Ti-Mo-Cu compound Ti₂MoCu (Fm3̄m, #225), (110) surface, film thickness 8.7 Å by HSE06 -> mean density of states in a window of roughly ±0.2 eV centred on E_F 0.692 states/eV per atom
V-Zn-Pt compound VZn₃Pt₅ (Imm2, #44) by WC -> mean density of states in a window of roughly ±0.4 eV centred on E_F 0.669 states/eV per atom